Computed values

Rb₂CoAuO₄ (Amm2) by r2SCAN+U => Au NQCC (absolute value) 279 MHz, frequency of the uppermost Au NQR line 155 MHz
Ba₂IrF₈ (C2/m) by r2SCAN => Ir NQCC (absolute value) 767 MHz, frequency of the uppermost Ir NQR line 406 MHz
CaAg₂Au (P2₁/c) by r2SCAN => Au NQCC (absolute value) 224 MHz, frequency of the uppermost Au NQR line 118 MHz
CaHfIrO₆ (P3̄1c) by r2SCAN => Hf NQCC (absolute value) 1133 MHz, frequency of the uppermost Hf NQR line 243 MHz, main component V_zz of the EFG tensor at Ir 0.61 ×10²¹ V/m², asymmetry parameter of the electric field gradient at Ir 0.31, Ir NQCC (absolute value) 12.1 MHz, frequency of the uppermost Ir NQR line 6.15 MHz
MnPd₈Au₂ (C2/m) by r2SCAN => Au NQCC (absolute value) 9.92 MHz, frequency of the uppermost Au NQR line 5.35 MHz
CuHgNiF₆ (P4₂nm) by r2SCAN+U => Hg NQCC (absolute value) 144 MHz, frequency of the uppermost Hg NQR line 80.8 MHz
BaIrCu₂ (R3̄m) by r2SCAN => Ir NQCC (absolute value) 365 MHz, frequency of the uppermost Ir NQR line 183 MHz
Hf₂CuAuGa₂ (P3m1) by r2SCAN => Au NQCC (absolute value) 24.2 MHz, frequency of the uppermost Au NQR line 12.1 MHz